1. (0001) surface of β-Si3N4 with NH2 and NH coverages of 6.0 and 6.0 nm⁻², N atom (in C3H12HfN3; bonded to 2 H and Hf; one of 2 alike) of the adsorbed product of the step N-Hf(NH2)(NEtMe)2* + NH3 → N-Hf(NH2)2(NEtMe)* + HNEtMe (earlier: Hf(NEtMe)4 binds at N-H and loses NEtMe as HNEtMe, then NH3 replaces the grafted group's NEtMe with NH2, releasing HNEtMe), surface coverage 0.67 nm⁻²: r2SCAN+rVV10 (remark: the product may have lower forms) N–H bond length 1.01 Å, N–Hf bond length 2.04 Å, height along the surface normal, measured from the adsorbate-free slab's topmost heavy atom 3.0 Å